PBE0 run on barium lanthanum silver selenide BaLaAgSe3 (P2_1/m, monoclinic) finished: absorption edge at α = 10 μm⁻¹ = 3.877 eV, optical reflectivity at a wavelength of 589 nm = 17.54 %, index of refraction n for 589 nm light = 2.441, Im(ñ) at 589 nm = 0.000, index of refraction n for 193 nm light = 2.413, Im(ñ) at 193 nm = 1.398
r²SCAN+D3(BJ) run on Sr4GeSeI2 (P2/m, monoclinic) finished: absorption edge at α = 10 μm⁻¹ = 1.539 eV, optical reflectivity at a wavelength of 589 nm = 24.14 %, index of refraction n for 589 nm light = 2.677, Im(ñ) at 589 nm = 0.772, index of refraction n for 193 nm light = 2.116, Im(ñ) at 193 nm = 1.195
r²SCAN run on copper aluminum sulfide CuAlS2 (P6_3/mmc, hexagonal) finished: absorption edge at α = 10 μm⁻¹ = 2.874 eV, optical reflectivity at a wavelength of 589 nm = 23.34 %, index of refraction n for 589 nm light = 2.869, Im(ñ) at 589 nm = 0.013, index of refraction n for 193 nm light = 2.686, Im(ñ) at 193 nm = 1.406; vs lab value: CuAlS2 (chalcopyrite, I-42d): refractive index = 2.4
EV93 run on calcium tungsten oxide CaWO4 (I4_1/a, tetragonal) finished: absorption edge at α = 10 μm⁻¹ = 4.689 eV, optical reflectivity at a wavelength of 589 nm = 13.33 %, index of refraction n for 589 nm light = 2.150, Im(ñ) at 589 nm = 0.000, index of refraction n for 193 nm light = 1.961, Im(ñ) at 193 nm = 0.710; vs lab value: refractive index = 1.918 (scheelite, at 589 nm)
GGA-PBEsol run on BaBF5 (Pmn2_1, orthorhombic) finished: absorption edge at α = 10 μm⁻¹ = 8.660 eV, optical reflectivity at a wavelength of 589 nm = 4.369 %, index of refraction n for 589 nm light = 1.528, Im(ñ) at 589 nm = 0.000, index of refraction n for 193 nm light = 1.654, Im(ñ) at 193 nm = 0.000
r²SCAN run on Mg2ZnCdO4 (P1), P1 order finished: absorption edge at α = 10 μm⁻¹ = 3.818 eV, optical reflectivity at a wavelength of 589 nm = 11.45 %, index of refraction n for 589 nm light = 2.023, Im(ñ) at 589 nm = 0.000, index of refraction n for 193 nm light = 2.050, Im(ñ) at 193 nm = 0.634
r²SCAN run on magnesium tantalum oxide Mg2Ta2O7 (C2/m, monoclinic) finished: absorption edge at α = 10 μm⁻¹ = 5.069 eV, optical reflectivity at a wavelength of 589 nm = 10.20 %, index of refraction n for 589 nm light = 1.938, Im(ñ) at 589 nm = 0.000, index of refraction n for 193 nm light = 2.247, Im(ñ) at 193 nm = 0.542
HSEsol run on gold thallium iodide AuTlI4 (C2/m, monoclinic), at 2 GPa finished: absorption edge at α = 10 μm⁻¹ = 1.415 eV, optical reflectivity at a wavelength of 589 nm = 38.51 %, index of refraction n for 589 nm light = 2.545, Im(ñ) at 589 nm = 1.997, index of refraction n for 193 nm light = 1.560, Im(ñ) at 193 nm = 1.856